ZnSiN2 (R3m), -1.6% biaxial strain in the (0001) plane by PBE0@PBE => computed band gap Eg 2.84 eV
Hg2CdSe3 (P3m1) by MACE-MPA-0 (machine-learned potential) => atomic volume 30.9 Å³/atom